DFT results

Crystal, Space group, Functional, Result
Ti4Ni3Pd, "R-3m, #166", r²SCAN, electric field gradient Vzz at Pd -1.97 ×10²¹ V/m²; EFG asymmetry parameter η at the Pd site 0.00; absolute value of eQV_zz/h at the palladium nucleus 31.5 MHz; highest ν_NQR(Pd) 9.45 MHz
LaSc2Zn, "P4/mmm, #123", r²SCAN, perceptual lightness L* 82; a* value -4; CIELAB b* -1; chroma in the CIE L*a*b* colour space 5